Calculated properties

chlorinated m-HfO2(-111), Cl areal density 9.2 × 10¹⁴ cm⁻², reaction Hf* + 4 Cl* + 4 CF3COOH(g) → Hf vacancy + Hf(CF3COO)4(g) + 4 HCl(g) at a top Hf atom (originally bonded to 4 O and 3 Cl), 1.31 nm² cell by RPBE//r²SCAN+rVV10 (remark: r2SCAN+rVV10 missed its lab check on which materials etch; includes the strain of a crowded layer; may include a rearrangement of the surface) => energy of the overall reaction per atom removed -1.60 eV
wurtzite GaN (P63mc), Sn on Ga's site next to interstitial H, in its lowest form at each charge by HSE06 hybrid DFT (remark: the pair may not be bound; not checked against measurements) => E_f(strained) − E_f(unstrained) for q = +2 at E_F = E_VBM, hydrostatic ΔV/V_0 = -1.5% 210 meV, E_f(strained) − E_f(unstrained) for q = +2 at E_F = E_VBM, hydrostatic ΔV/V_0 = +1.5% -205 meV, formation enthalpy change of the defect in charge state +2 with -2% equibiaxial strain in the (001) plane, Fermi energy at the valence-band edge 532 meV, formation enthalpy change of the defect in charge state +2 with +2% equibiaxial strain in the (001) plane, Fermi energy at the valence-band edge -255 meV, strain-induced shift in formation energy for the lowest-energy defect orientation, uniaxial stress along [100], -1% strain, q = +2, E_F = E_VBM 142 meV, strain-induced shift in formation energy for the lowest-energy defect orientation, uniaxial stress along [100], +1% strain, q = +2, E_F = E_VBM -47 meV
non-crystalline In-Zn oxide of metal composition In:Zn = 5:1, In atom (bonded to 6 O; 3.59 Å from the defect) at an O vacancy holding one H (charge -1; as H on metal; the missing O was bonded to 4 In; nearest metals In at 1.7 Å, In at 2.4 Å, In at 2.4 Å, In at 2.8 Å and Zn at 3.4 Å) by r2SCAN meta-GGA (remark: not checked against measurements; a learned potential made the glass; metals trap two of the electrons, and in HSE06 such forms are almost never as stable as charge +1; without the cell's charged background, about 0.2 eV higher per unit of positive charge; with the core hole its sign may differ) => In 1s binding energy shift without final-state effects, relative to the In average in the defect-free film -0.15 eV, initial-state ΔBE(In 1s) vs. the same atom without the defect -0.02 eV
initially clean buckled-dimer Si(100)-p(2×2) with 13.5 F atoms added per nm², one impact of a neutral 35 eV Ar atom, incident along the normal, on a line that passes 0.72 Å from F 1.0 Å above the top and 1.81 Å from Si 0.2 Å below the top, slab at 0 K by r²SCAN molecular dynamics (remark: one trajectory, not a mean) => Ar projectile depth at deepest penetration (from the topmost host atom, positive downward) -0.47 Å, closest-approach distance r_min of the projectile to any fluorine atom 1.49 Å, closest-approach distance r_min of the projectile to any silicon atom 2.59 Å, maximum recoil energy of any Si target atom 12.80 eV, maximum recoil energy of any F target atom 6.67 eV
reaction 3 Rh(acac)3(g) + 4/3 Si3H8(g) → Rh3Si4(s) + 9 CH3CCH(g) + 9 CH2CO(g) + 5/6 H2(g) + 9 H2O(g), acac: acetylacetonate by optB88-vdW//rev-vdW-DF2 (remark: this method missed its lab check, putting depositions too far uphill) => ΔE_elec of reaction 23.26 eV, Gibbs free energy change at 200 °C for gaseous reactants and products each at 1 bar 3.07 eV, Gibbs free energy change at 300 °C for gaseous reactants and products each at 1 bar -0.79 eV, Gibbs free energy change at 400 °C for gaseous reactants and products each at 1 bar -4.62 eV
ZrSi2 (Cmcm, #63), zinc at the silicon position (Zn_{Si}), the lowest of the inequivalent sites by optB86b-vdW on r²SCAN geometries (remark: not checked against measurements) => dissolution energy of Zn with elemental bulk Zn and Si as reference states 0.16 eV
electron-impact dissociative ionization of gaseous Ta(vinyl)F4 into neutral TaF4 and C2H3⁺, with 2 electrons leaving by CCSD(T)//ωB97X-D3(BJ) (remark: not checked against measurements) => thermodynamic energy threshold E_thr at 0 K 12.01 eV
clean platinum (111) surface, ordered monolayer of the amine C12H27N (R-NH2 → RNH2*, R = dodecyl), 3.75 molecules per nm², 1 per cell by BEEF-vdW on rev-vdW-DF2 geometries (remark: not checked against measurements) => grafting energy per molecule from the vapour onto the ungrafted surface (favourable when negative) -1.42 eV, WF of the uncoated surface 5.92 eV
gas-phase proton-transfer reaction Si(OCH3)4 + PH3 → CH3OSi(OCH3)(PH2)OCH3 + CH3OH by r²SCAN-D4//ωB97X-D3(BJ) (remark: the same calculation in ωB97M-V missed its lab check on activation energies) => singlet TS enthalpy relative to isolated reactants (T = 298 K) 195.7 kJ mol⁻¹
substitutional Zr on the B site (Zr_B) in freestanding monolayer h-BN by HSE06 hybrid DFT (remark: such sites, shapes and spins missed their lab check) => μ_spin, net, at charge +1 0.0 μ_B, shortest Zr–N bond length, charge state +1 1.94 Å, Bader charge of the Zr atom in charge state +1 2.26 e, μ_spin, net, at charge 0 1 μ_B, shortest Zr–N bond length, charge state 0 1.99 Å, Bader charge of the Zr atom in charge state 0 1.73 e
bare AlN(10-10), ordered monolayer of the carboxylic acid C8H8O2 (R-COOH → RCOO* + H*, R = benzyl, H* on a surface anion) by r²SCAN+rVV10 on rev-vdW-DF2 geometries (remark: this kind of calculation missed its lab check) => most stable coverage by energy per molecule (among 2.59, 3.24 and 4.32) 2.59 molecules/nm²
180° domain wall on (010) in ferroelectric orthorhombic Pca2_1 HfO2 with Al substituted for Hf at the wall, with the tetragonal pattern kept and the polar layers in register, at -1% biaxial strain across the polar axis, charge -1, defect at (0, 0, 0) of the non-polar parent's cell, one defect per 53 Å² of wall by r²SCAN on r²SCAN+rVV10 geometries (remark: not checked against measurements; uncorrected for its images' field, which can attract the wall) => defect energy offset between the two domains, magnitude 0.001 eV
PtAl (P213), free-standing 3.1 nm thick (110) film, 54 atomic layers, both faces Al-terminated and cut 0.65 Å above the next Al/Pt layer, 300 K, current along [001], by projection on atomic spheres by r2SCAN meta-GGA => relative contribution of atomic layer 49 from the top (aluminum) to the ballistic conductance 0.4 %, G_layer/G_total (ballistic, layer 50 from the top, Al/Pt) 3.4 %, relative contribution of atomic layer 51 from the top (platinum) to the ballistic conductance 2.9 %, relative contribution of atomic layer 52 from the top (platinum) to the ballistic conductance 3.9 %, G_layer/G_total (ballistic, layer 53 from the top, Al/Pt) 4.5 %, relative contribution of atomic layer 54 from the top (aluminum) to the ballistic conductance 1.0 %
gaseous RuH3F2 by ωB97X-D3(BJ) => electric dipole magnitude 1.13 D
O_i close to the Ge(001)–Al2O3 boundary, 0.5 Å into the Ge from interface 2, the lower (001) face of Ge against Al2O3, bonded to 3 Ge at charge 0, bonded to 1 Al + 2 Ge at charge -2, Fermi level at the VBM of Ge, against O2 molecules by HSE06 hybrid DFT (remark: one site in one model; not converged with the cell's size; not checked against measurements) => ΔE_f, charge state 0 -1.83 eV
Cu (Fm-3m, #225), substitutional Os on the Cu site at the 1/2⟨110⟩ 60° dislocation, Burgers vector 1/2⟨110⟩, line along ⟨110⟩, glide plane (111), one defect per 7.6 Å of line by RPBE on PBEsol geometries (remark: the same calculation in r2SCAN missed its lab check) => segregation energy to the dislocation, sign chosen so that positive means attraction 0.00 eV
the aqueous cleavage of the Hf-N bond of HfF3-NHHf(OH)3 (a cluster model of the oxidised surface of a nitride of Hf) by H2O2 (keeping its O-O bond), 3 further explicit waters, etchant at 1 mol/L, a path on which the metal first binds the new group by ωB97M-V/SMD//B3LYP-D4 (remark: this method missed its lab check; includes the metal's uptake of water; the metal may hold too few waters; forms with a further bridge, which can be much lower, were left out) => ΔG_RC relative to isolated reactants (T = 25 °C) -180.7 kJ mol⁻¹, activation free energy from the separated reactants to the first transition state (Hf–O bond formation) at 25 °C -159.9 kJ mol⁻¹, ΔG of the first intermediate (bond unbroken, new non-aqua ligand on the metal) vs. separated reactants at 25 °C -193.0 kJ mol⁻¹, Gibbs energy ΔG of transition state 2 (transfer of hydrogen) relative to the infinitely separated reactants at 25 °C -191.1 kJ mol⁻¹, Gibbs energy of the 2nd intermediate with respect to the infinitely separated reactants at 25 °C (bond retained, new group other than water coordinated to the metal) -214.0 kJ mol⁻¹, Gibbs energy ΔG of the Hf–N bond-breaking transition state TS3 at 25 °C referenced to infinitely separated reactants -141.0 kJ mol⁻¹
wurtzite-structure ZnO with 8.33% of its cation sites occupied by Cd, (0001) film at 0% biaxial strain, one quasi-random Zn44Cd4O48 cell by r²SCAN+rVV10 (remark: not checked against measurements) => squared thickness-mode coupling factor k_t² 9.3 %
excess Ti atom dissolved in methylated organosilicate (SiCOH), one –CH3 per Si, charge +1, Fermi level at mid-gap, mean over cells' lowest sites by DD-PBE0 on r²SCAN geometries (remark: not checked against measurements; the glass is a bond-switching model) => insertion energy relative to an isolated Ti atom -2.84 eV
diffusion of the interstitial O along the coincidence interface of Si-terminated NiSi2(111) with Ti-terminated TiN(111), matched at 7:12 surface cells, rotated by 10.9°, TiN strained by -2.8% and -2.8% by RPBE (remark: the same calculation in r2SCAN missed its lab check; an idealized interface) => point-defect segregation energy from bulk NiSi2 (negative if exothermic) -1.77 eV
bond-breaking step RuOF4* → RuOF3* + fluorine adatom on ruthenium (0001) with a preadsorbed C2H5 density of 4.9 nm⁻², 1.02 nm² cell by optB88-vdW//rev-vdW-DF2 (remark: the same calculation in rev-vdW-DF2 missed its lab check on clean surfaces' barriers; the layer has a lower arrangement that the search missed; the layer rearranges into a higher form than its reference, and a lower one may exist; the search may have missed a lower arrangement of the layer; the barrier may be far too high, as the top wasn't joined to the reactant; any barrier to entering the layer is left out; no saddle, as the path falls straight to the products) => top of the proposed energy profile, with the gas-phase reactant as the zero of energy -4.60 eV
RuSi (Pm-3m, #221), germanium at the ruthenium position (Ge_{Ru}) by RPBE on r²SCAN geometries (remark: not checked against measurements; may not be converged with the cell's size) => dissolution energy of Ge with elemental bulk Ge and Ru as reference states 4.64 eV
α-cristobalite SiO2(101) with a single-silanol surface concentration of 4.9 × 10¹⁴ cm⁻², reaction O-SiH2(OH)* + H2O → O-SiH(OH)2* + H2 (co-reactant's ligand exchange; following O-H* + SiH2(NEt2)2 → O-SiH2(NEt2)* + HNEt2 and then O-SiH2(NEt2)* + H2O → O-SiH2(OH)* + HNEt2; the grafted Si is bonded to one O of the surface), 1.63 nm² cell by transition-state theory on RPBE//r²SCAN+rVV10 (remark: r2SCAN+rVV10 missed its lab check on barriers; a higher saddle may lie on the way) => log10 of the barrier-crossing rate in s⁻¹ per vacant site from the gas phase at 100 °C and 1 Torr -16.1, log10 of the barrier-crossing rate in s⁻¹ per vacant site from the gas phase at 200 °C and 1 Torr -12.7, log10 of the barrier-crossing rate in s⁻¹ per vacant site from the gas phase at 300 °C and 1 Torr -10.5, log10 of the barrier-crossing rate in s⁻¹ per vacant site from the gas phase at 400 °C and 1 Torr -8.9, log10 of the rate constant (s⁻¹) for reaction from the adsorbed state at 100 °C -9.8, log10 of the rate constant (s⁻¹) for reaction from the adsorbed state at 200 °C -5.5
bare Ti(0001) surface, C atom (in CO; bonded to O, and to 3 Ti of the surface) of the adsorbed product of the step CoCp(CO)2 → Co(C5H5)(CO)* + CO*, coverage 0.84 per nm² by r²SCAN+rVV10 (remark: the product may have lower forms) => d_C-O 1.37 Å, distance from C to the nearest surface Ti atom 1.95 Å, longest adsorbate–surface C–Ti bond 2.09 Å, perpendicular height above the outermost heavy atom of the adsorbate-free substrate 1.0 Å
non-crystalline In-Ga oxide of metal composition In:Ga = 3:1, In atom (bonded to 5 O; 3.98 Å from the defect) at interstitial H (charge +1; as a hydroxyl; nearest metals In at 2.5 Å, In at 2.7 Å, In at 2.9 Å, In at 3.0 Å and In at 3.1 Å) by HSE06 on r²SCAN geometries (remark: such values missed their lab check, which had only other elements; a learned potential made the glass; the sign means little, as η is near 1) => quadrupole coupling constant C_Q of ¹¹⁵In -190 MHz
HfSiO4 in non-crystalline form, reaction Hf-O + H2S → Hf-SH + H-O of one molecule with one Hf-O bond, at one 2.07 Å bond picked as typical, with the attacked Hf bonded to 6 O, and the leaving O to 1 Si and 2 Hf at angles of 100° and 141° to the bond by r²SCAN+rVV10 (remark: this method missed its lab check on reaction energies; a learned potential made the glass; other bonds change too; the search is unsure in glasses with a metal; the attacked bond doesn't fully break) => Δ_rE relative to the infinitely separated molecule and glass, negative if exoergic 0.78 eV
anatase TiO2 (I41/amd), Mg on Ti's site next to Y on Ti's site, in its lowest form at each charge by DD-r²SCAN (remark: the pair may not be bound; not checked against measurements) => lowest of the three principal elastic dipole components, charge -3, Fermi level pinned to the VBM (positive = lattice dilation) 19.8 eV, middle eigenvalue of the elastic dipole tensor, charge state -3, E_F at the valence band maximum (positive for lattice expansion) 32.6 eV, largest elastic dipole eigenvalue at charge -3, Fermi energy at the valence-band maximum (positive if the lattice expands) 34.4 eV
beta-Si3N4, complex of a silicon-on-nitrogen antisite and aluminum at the silicon position (Si_{N}–Al_{Si}), on the N site with 3 Si neighbours at a mean 1.73 Å, net spin 0 μB at charge 0 and 1 μB at charge -1, in a metastable form at charge -1 by HISS (remark: one charge is never the lowest (negative U); the pair isn't bound at some charges; other motions may carry the capture; such barriers missed their lab check, and real ones can be far lower) => Marcus-theory energy barrier to hole capture, initial charge -1 2.08 eV
the reaction H2O2* → OOH* + H* on Rh(111) precovered with 1.9 acac per nm², 1.57 nm² cell, acac: acetylacetonate by r²SCAN+rVV10//rev-vdW-DF2 (remark: the same calculation in rev-vdW-DF2 missed its lab check on clean surfaces' barriers; any barrier to entering the layer is left out; only an estimate, as no saddle converged; the slab's lower magnetic state isn't used; a reactant or product has no intact minimum; further bonds break past the saddle) => transition-state energy relative to the gas-phase reactant -0.43 eV
short-circuited Cu(001)/PbTiO3(001)/Cu(001) capacitor with a tetragonal P4mm film, 16 cation planes thick, ending in TiO2 below and PbO above, fcc Cu strained to fit the film, abrupt single-domain model, polarized toward the top interface by RPBE on r²SCAN+rVV10 geometries (remark: not checked against measurements; the electrode is strained by up to 8.7%; a band edge is near the Fermi level in r2SCAN+rVV10, so carriers may spill into the film) => normal component of the electric field within the film (negative if directed against the polarisation) -2.3 MV/cm
SiH3Br* dissociation to SiH3* + Br* at the (110) surface of molybdenum by r²SCAN+rVV10//rev-vdW-DF2 (remark: the same calculation in rev-vdW-DF2 missed its lab check; the path may rise further; it probably has a faster way to split; only an estimate, as no saddle converged) => E_a from the adsorbed reactant 0.16 eV, transition-state energy relative to the gas-phase reactant -2.71 eV
I loss from MoI4* to form MoI3* and I* on the Si-terminated (112) facet of tetragonal-phase MoSi2 already carrying 16.9 Si adatoms per nm², 1.24 nm² cell by RPBE//rev-vdW-DF2 (remark: the surface itself rearranges; the layer rearranges into a lower form than its reference; the layer has a lower arrangement that the search missed; counts from the reactant's rearranged layer) => E_a from the adsorbed reactant 0.26 eV